First-principles data

## o-Hf0.5Zr0.5O2(100)/a-Al2O3 heterostructure, Al atom (bonded to 5 O at 1.79 to 1.86 Å; 2.4 Å from the defect's centre; 0.8 Å into the amorphous Al2O3 from the interface) at an O vacancy (charge +2; at the interface) in a stack
PBEsol ΔSCF on HSE06 geometries results
remark: atoms' shifts narrowly missed their lab check; one small model of the interface; the alloy is an ordered stand-in; the frozen core made Al's shifts 12% off in test molecules
defect-induced shift in the Al 2p binding energy of the same atom: 0.58 eV
initial-state contribution to the Al 2p core-level shift relative to the same atom without the defect: 0.55 eV
screening part of the defect-induced Al 2p core-level shift (same atom, with vs. without the defect): 0.03 eV